a (001)-oriented monoclinic Cu4 Si2 Y3 surface (C2/m) (thickness t = 15.3 Å) was studied in GGA-PBEsol (remark: doubtful: the cells may differ in a second way, such as a distortion that only some of them made, so their differences needn't come from the stated change), where its DOS within ~0.2 eV of EF equals 0.493 states/eV per atom.
Within GGA-PBEsol, a (0001)-oriented rhombohedral Ag1 Mg4 Pt2 surface (R3̄m) (thickness t = 14.2 Å) is found to have a DOS within ~0.2 eV of EF of 0.366 states/eV per atom.